Relaxed structures from a DFT study of the reaction CH3CH2I* → CH3CHI* + H* on Ru(0001) precovered with 4.9 C2H5 per nm²

They can include metastable forms and reference structures, such as a clean host or a free molecule. Learned potentials proposed many of the starting structures, and made any amorphous part.

A slab (C10H25Ru64), relaxed in rev-vdW-DF2 with the first 32 atoms held:
99
Lattice="10.8425 0 0 -5.4212 9.3898 0 0 0 25" pbc="T T F"
Ru 0 1.565 6
Ru 2.711 1.565 6
Ru 5.421 1.565 6
Ru 8.132 1.565 6
Ru -1.355 3.912 6
Ru 1.355 3.912 6
Ru 4.066 3.912 6
Ru 6.777 3.912 6
Ru -2.711 6.26 6
Ru 0 6.26 6
Ru 2.711 6.26 6
Ru 5.421 6.26 6
Ru -4.066 8.607 6
Ru -1.355 8.607 6
Ru 1.355 8.607 6
Ru 4.066 8.607 6
Ru 1.355 0.783 8.138
Ru 4.066 0.783 8.138
Ru 6.777 0.783 8.138
Ru 9.487 0.783 8.138
Ru 0 3.13 8.138
Ru 2.711 3.13 8.138
Ru 5.421 3.13 8.138
Ru 8.132 3.13 8.138
Ru -1.355 5.477 8.138
Ru 1.355 5.477 8.138
Ru 4.066 5.477 8.138
Ru 6.777 5.477 8.138
Ru -2.711 7.825 8.138
Ru 0 7.825 8.138
Ru 2.711 7.825 8.138
Ru 5.421 7.825 8.138
Ru 0.015 1.584 10.241
Ru 5.42 1.558 10.246
Ru -1.346 3.899 10.249
Ru 2.724 1.563 10.272
Ru 8.122 1.571 10.27
Ru 1.364 3.906 10.266
Ru 4.071 3.905 10.283
Ru 6.794 3.891 10.257
Ru -2.708 6.257 10.259
Ru 0.01 6.267 10.254
Ru 2.73 6.257 10.289
Ru 5.421 6.266 10.276
Ru -4.069 8.602 10.276
Ru -1.336 8.601 10.271
Ru 1.343 8.611 10.263
Ru 4.08 8.59 10.276
Ru 1.377 0.801 12.338
Ru 4.069 0.766 12.317
Ru 9.511 0.813 12.29
Ru 2.74 3.124 12.326
Ru 1.388 5.445 12.326
Ru 4.069 5.449 12.324
Ru -1.327 5.465 12.316
Ru 6.773 5.483 12.315
Ru -2.718 7.843 12.3
Ru 2.668 7.825 12.342
Ru 6.782 0.695 12.367
Ru 0.006 3.083 12.361
Ru 5.444 3.119 12.356
Ru 8.071 3.134 12.373
Ru -0.045 7.719 12.398
Ru 5.42 7.804 12.403
C 0.063 1.781 14.073
H 0.978 1.073 14.19
H 10.033 1.053 14.204
H 5.858 2.951 14.25
C 6.964 3.306 14.229
H -1.283 5.694 14.187
C -0.544 6.599 14.227
H 2.323 8.304 14.342
C 1.919 9.373 14.327
H 6.785 5.545 14.355
H 1.296 5.374 14.517
C 5.304 7.708 14.579
H 8.203 0.572 14.682
H 7.427 2.51 14.833
H 4.895 6.707 14.805
H -1.168 7.295 14.813
H 4.526 8.419 14.899
C 7.008 4.632 14.973
H -3.387 7.42 14.983
C 0.628 6.089 15.065
H -0.109 8.961 15.094
C 6.236 0.08 15.39
C 0.092 2.567 15.395
H 8.002 4.813 15.408
H 1.27 6.907 15.412
C -4.265 7.95 15.392
H -3.988 9.013 15.426
H -0.769 3.249 15.456
H 1.01 3.167 15.46
H 5.974 1.134 15.564
H 6.252 4.687 15.777
H 0.282 5.528 15.953
H 0.059 1.888 16.266
H -4.386 7.61 16.439
H 1.15 9.055 16.36
